Calculated properties

When an O atom (neighbours Ga at 1.85 Å (which has 4 O), Ga at 1.89 Å (4 O), In at 2.09 Å (5 O)) in InGaZnO$_4$ (amorphous, quench rate = 270 K/ps) (defect-free, melt-quenched sample 6, broadened by 1 eV, energy scale aligned to the experimental peak of ZnO) is calculated with r²SCAN with half a core hole (remark: not checked against measurements; a learned potential made the glass), the cross section at the 1st of 4 maxima in the O K-edge NEXAFS spectrum is 1.28 Mb, the maximum cross-section σ$_{max}$ of O K-edge absorption peak 2 of 4 is 0.84 Mb, the σ$_{peak}$ (O K-edge XAS, peak 3 of 4) is 0.58 Mb and the σ$_{abs}$ at the 4th of 4 O K-edge maxima is 0.60 Mb. When an O atom (neighbours Ga at 1.84 Å (which has 4 O), Ga at 1.84 Å (4 O), Ga at 1.96 Å (5 O); 2.37 Å from the defect) at an O vacancy (charge +2; the missing O was bonded to 3 Ga; nearest metals Ga at 2.1 Å, Ga at 2.3 Å, Ga at 2.7 Å, Ga at 2.7 Å and Ga at 3.8 Å) in amorphous In-Ga oxide (In:Ga = 1:5) (1 eV broadening, energy scale calibrated to ZnO's measured peak) is calculated with LAK with a full core hole on r²SCAN geometries (remark: not checked against measurements; a learned potential made the glass), the cross section at the 1st of 2 maxima in the O K-edge NEXAFS spectrum is 1.26 Mb and the maximum cross-section σ$_{max}$ of O K-edge absorption peak 2 of 2 is 0.63 Mb. When an O atom (neighbours Zn at 1.82 Å (which has 3 O), Zn at 2.00 Å (4 O), Zn at 2.06 Å (4 O), Zn at 2.16 Å (4 O); 2.46 Å from the defect) at an O vacancy (charge +2; the missing O was bonded to 4 Zn; nearest metals Zn at 2.1 Å, Zn at 2.3 Å, Zn at 2.3 Å, Zn at 2.4 Å and Zn at 2.9 Å) in amorphous Ga-Zn mixed oxide with a molar Ga-to-Zn ratio of 1:5 (convolved with a 1 eV broadening function, energies calibrated on the observed peak of ZnO) is calculated with LAK with a full core hole on r²SCAN geometries (remark: not checked against measurements; a learned potential made the glass), the cross section at the 1st of 5 maxima in the O K-edge NEXAFS spectrum is 0.85 Mb, the maximum cross-section σ$_{max}$ of O K-edge absorption peak 2 of 5 is 0.78 Mb, the σ$_{peak}$ (O K-edge XAS, peak 3 of 5) is 0.82 Mb, the σ$_{abs}$ at the 4th of 5 O K-edge maxima is 0.45 Mb and the σ$_{abs}$ at the 5th of 5 O K-edge maxima is 0.49 Mb.